We ran RPBE//r²SCAN+rVV10 on HCOOH adsorbed on clean Ru(0001) (supercell area of 1.01 nm²) (remark: not checked against measurements) and found that its molecular adsorption energy (negative if bound) is -0.16 eV.
When an In atom (bonded to 5 O at 2.05 to 2.41 Å) in amorphous InGaZnO4 of low density (4.75 g/cm³) (defect-free, quenched sample 6) is calculated with LAK on r²SCAN geometries (remark: such values missed their lab check, which had only other elements; a learned potential made the glass; the sign means little, as η is near 1), the quadrupole coupling C_Q of ¹¹⁵In is -254 MHz.
When an As atom occupying an O lattice site (As(O)) in monoclinic HfO2 (3-fold Hf-coordinated O site, mean distance 2.08 Å, total magnetic moment 0 μB for q = +7 and 1 μB for q = +6) is calculated with DD-r²SCAN (remark: it has rearranged away from the named sites; one charge is never the lowest (negative U); an unsure charge correction), the mass-weighted displacement ΔQ between the charge states (+7/+6) is 6.52 amu^½ Å and the largest displacement of an atom between the charge states (+7/+6) is 0.61 Å.
We ran r²SCAN on a defect pair of an As atom occupying a Si lattice site and a F interstitial defect (As(Si)–F(i)) in low quartz (O2Si) (charge 0, atom: F with 1 As at 1.77 Å, part of the defect) and found that its Bader charge of F (ground state) is -0.70 e.
When a Cl atom (in C10H9ClHf; bonded to Hf, and to 3 Mo of the surface) of reacted HfCp2Cl2 (split into C10H9ClHf (on Mo), H (on Mo) and Cl (on Mo)) on clean Mo(110) (at a coverage of 0.89/nm²) is calculated with r²SCAN ΔSCF on r²SCAN+rVV10 geometries (remark: not checked against measurements; other products may be lower), the core-level Cl 2p3/2 binding-energy shift (relative to Cl bonded to Hf in gaseous HfCp2Cl2, after adding the adsorbate-free surface's work function) is 0.20 eV, the initial-state part of the Cl 2p3/2 shift (relative to Cl bonded to Hf in gaseous HfCp2Cl2, after adding the adsorbate-free surface's work function) is 2.91 eV and the final-state (screening) part of the Cl 2p3/2 shift (relative to Cl bonded to Hf in gaseous HfCp2Cl2, after adding the adsorbate-free surface's work function) is -2.71 eV.